First-principles data

Formula & Symmetry & Case & Theory & net magnetization [μ_B/atom] \\
\hline
FeLiS2O8 & C2/m & (100) in-plane biaxial strain of +0.75% & PBEsol & 0.42 \\